Simulation summary

Compound; Symmetry; Theory; Result
CsLiCdSe2; P2/c; M05-2X; theoretical band gap 5.3 eV
W2Ru7Ni; P3m1; SevenNet-0 (machine-learned potential); volume 14 Å³ per atom